DFT results

Compound & Space group & Functional & Volume per atom [Å³/atom] \\
\hline
Bi6VO12 & R-3 & r2SCAN & 14.7 \\